DFT results

When CsAgSiO3 in C2/m is calculated with DFT-HSE06, the calculated least direct gap is 3.64 eV and the calculated band gap with spin-orbit coupling is 3.63 eV. When β-TcCl3 is calculated with DFT-HSE06, the calculated least direct gap is 1.82 eV.